## gas-phase ion-pair formation e⁻ + Si(OMe)(OEt) → Si(OEt)⁺ + OCH3⁻ + e⁻
CCSD(T)//ωB97X-D3(BJ) results
remark: not checked against measurements
0 K thermochemical threshold energy: 9.36 eV

## gas-phase electron-impact dissociative ionization SnF3(NH2) + e⁻ → NH2⁺ + SnF3 + 2e⁻
PBE0-D3(BJ)//ωB97X-D3(BJ) results
remark: not checked against measurements
0 K thermochemical threshold energy: 14.08 eV